Calculations on erbium chromium germanide (ErCr<sub>6</sub>Ge<sub>6</sub>) (space group Amm2) with DFT-r2SCAN yield an electrons per atom (filled shells, Ge 4p) of 2.9 and a band centre from the Fermi level (filled shells, Ge 4p) of -3.53 eV.
With r2SCAN+U+rVV10, we obtain for lithium vanadium iodide (LiV<sub>3</sub>I<sub>8</sub>) (space group R-3m) an electrons per atom (filled shells, V 3d) of 3.7, a band centre from the Fermi level (filled shells, V 3d) of -1.24 eV, an electrons per atom (filled shells, I 5p) of 5.4 and a band centre from the Fermi level (filled shells, I 5p) of -2.43 eV.
With DFT-r2SCAN, we obtain for NbTe3O9 (space group Cc) an electrons per atom (filled shells, O 2p) of 4.9 and a band centre from the valence band top (filled shells, O 2p) of -3.39 eV.
Calculations on Y<sub>4</sub>Mg<sub>5</sub>Co<sub>2</sub> intermetallic (space group P2/m) with DFT-r2SCAN yield an electrons per atom (filled shells, Y 4d) of 2.5, a band centre from the Fermi level (filled shells, Y 4d) of -1.51 eV, an electrons per atom (filled shells, Co 3d) of 7.9 and a band centre from the Fermi level (filled shells, Co 3d) of -1.95 eV.
Calculations on cesium rhodium arsenide (CsRh<sub>2</sub>As<sub>2</sub>) (space group I4/mmm) with DFT-r2SCAN yield an electrons per atom (filled shells, As 4p) of 3.6 and a band centre from the Fermi level (filled shells, As 4p) of -4.13 eV.
With DFT-r2SCAN, we obtain for MgMnCu<sub>4</sub>In<sub>2</sub> intermetallic (space group P4/mmm) an electrons per atom (filled shells, Mn 3d) of 5.6, a band centre from the Fermi level (filled shells, Mn 3d) of -3.34 eV, an electrons per atom (filled shells, Cu 3d) of 9.8, a band centre from the Fermi level (filled shells, Cu 3d) of -3.46 eV, an electrons per atom (filled shells, In 5s) of 1.4 and a band centre from the Fermi level (filled shells, In 5s) of -6.57 eV.
With r2SCAN+rVV10, we obtain for Tl<sub>2</sub>HfI<sub>5</sub>Cl (space group I4mm) an electrons per atom (filled shells, Tl 6s) of 2.0, a band centre from the valence band top (filled shells, Tl 6s) of -4.72 eV, an electrons per atom (filled shells, Tl 6p) of 0.8, an electrons per atom (filled shells, Hf 5d) of 2.6, an electrons per atom (filled shells, I 5p) of 5.2 and a band centre from the valence band top (filled shells, I 5p) of -1.87 eV.
Calculations on cobalt gallium sulfide (Co<sub>4</sub>GaS<sub>8</sub>) (space group F-43m) with DFT-r2SCAN yield an electrons per atom (filled shells, Co 3d) of 7.6, a band centre from the Fermi level (filled shells, Co 3d) of -1.68 eV, an electrons per atom (filled shells, Ga 4s) of 1.0, a band centre from the Fermi level (filled shells, Ga 4s) of -8.29 eV, an electrons per atom (filled shells, Ga 4p) of 1.7 and an electrons per atom (filled shells, S 3p) of 4.5.
Calculations on Ni<sub>3</sub>ZnGa<sub>3</sub> intermetallic (space group Ia-3d) with DFT-r2SCAN yield an electrons per atom (filled shells, Ga 4p) of 2.5 and a band centre from the Fermi level (filled shells, Ga 4p) of -4.25 eV.
With DFT-r2SCAN, we obtain for TlPdRhF6 (space group P312) an electrons per atom (filled shells, Tl 6s) of 1.9, a band centre from the valence band top (filled shells, Tl 6s) of -2.62 eV, an electrons per atom (filled shells, Tl 6p) of 0.3, a band centre from the valence band top (filled shells, Tl 6p) of -4.49 eV, an electrons per atom (filled shells, Pd 4d) of 8.3 and a band centre from the valence band top (filled shells, Pd 4d) of -2.16 eV.
With DFT-r2SCAN, we obtain for BiPdSbO<sub>6</sub> (space group P-31c) an electrons per atom (filled shells, Sb 5s) of 0.7, a band centre from the valence band top (filled shells, Sb 5s) of -8.02 eV, an electrons per atom (filled shells, Sb 5p) of 1.0, a band centre from the valence band top (filled shells, Sb 5p) of -4.99 eV, an electrons per atom (filled shells, O 2p) of 5.0 and a band centre from the valence band top (filled shells, O 2p) of -3.09 eV.
With DFT-r2SCAN, we obtain for thallium copper scandium sulfide (TlCuScS<sub>3</sub>) (space group P2<sub>1</sub>/m) an electrons per atom (filled shells, S 3p) of 4.8 and a band centre from the Fermi level (filled shells, S 3p) of -2.49 eV.
With r2SCAN+rVV10, we obtain for Y<sub>6</sub>SbSe<sub>5</sub> (space group C2/m) an electrons per atom (filled shells, Y 4d) of 2.2, an electrons per atom (filled shells, Sb 5s) of 1.5, a band centre from the Fermi level (filled shells, Sb 5s) of -10.26 eV, an electrons per atom (filled shells, Sb 5p) of 3.9, a band centre from the Fermi level (filled shells, Sb 5p) of -3.13 eV and an electrons per atom (filled shells, Se 4p) of 4.6.
Calculations on potassium tin telluride (K<sub>2</sub>SnTe<sub>3</sub>) (space group Cmce) with r2SCAN+rVV10 yield an electrons per atom (filled shells, K 3p) of 6.0, a band centre from the valence band top (filled shells, K 3p) of -13.79 eV, an electrons per atom (filled shells, Sn 5s) of 1.4, a band centre from the valence band top (filled shells, Sn 5s) of -7.40 eV, an electrons per atom (filled shells, Sn 5p) of 2.3 and an electrons per atom (filled shells, Te 5s) of 1.8.
Calculations on Sc<sub>5</sub>In<sub>6</sub> intermetallic (space group Immm) with DFT-r2SCAN yield an electrons per atom (filled shells, Sc 3d) of 1.9, a band centre from the Fermi level (filled shells, Sc 3d) of -1.59 eV, an electrons per atom (filled shells, In 5s) of 1.2, a band centre from the Fermi level (filled shells, In 5s) of -5.87 eV, an electrons per atom (filled shells, In 5p) of 2.3 and a band centre from the Fermi level (filled shells, In 5p) of -2.52 eV.
With r2SCAN+U, we obtain for manganese iron cyclotetraphosphate (space group C2/c) an electrons per atom (filled shells, Mn 3d) of 5.1, a band centre from the valence band top (filled shells, Mn 3d) of -2.32 eV, an electrons per atom (filled shells, Fe 3d) of 6.2, a band centre from the valence band top (filled shells, Fe 3d) of -3.07 eV, an electrons per atom (filled shells, P 3p) of 1.0 and a band centre from the valence band top (filled shells, P 3p) of -7.22 eV.